DFT results

[WC] Na2TiWN4 [#82]: formation energy per atom = -1.08 eV per atom
[SOGGA11] Zr3TiC2Sn2 [#156]: formation energy per atom = -1.02 eV per atom